Computed values

* antipolar o-HfO2 (Pbca) with 12.5% of cation sites occupied by La and 6.25% by Mo, zero external stress, random alloy modelled by one Hf26La4Mo2O64 SQS: DFT (LDA) (remark: not checked against measurements) energy relative to the polar Pca21 phase -1.8 meV per formula unit
* gas-phase reaction WCl5(OtBu) → WCl5 + OtBu: PBE0-D3(BJ) (remark: not checked against measurements; spin-orbit coupling is treated only roughly) bond dissociation enthalpy at 298 K 274.4 kJ/mol, reaction entropy at 298 K and 1 bar 188 J/(mol K)
* low-cristobalite SiO2(101) with 4.9 single silanol groups per square nanometre, reaction O-SiH3* + O3 → O-SiH2(OOOH)* (oxidant's insertion; following O-H* + SiH3(NiPr2) → O-SiH3* + HNiPr2; the grafted Si is bonded to one O of the surface), 1.63 nm² surface cell: r2SCAN+rVV10 length of the new Si-O bond in the product 1.67 Å, length of the new H-O bond in the product 0.98 Å
* Al vacancy on the Al-terminated (11-1) surface of C2/m CuAl, most favorable surface distortion found within the unreconstructed surface's cell, bulk β = 125°: RPBE (remark: the same calculation in r2SCAN missed its lab check on pure metals' adatoms; this form of the face wouldn't be stable in equilibrium; the path runs obliquely to this direction) migration barrier (along [1-10]) 0.79 eV, migration barrier (across [1-10]) 0.79 eV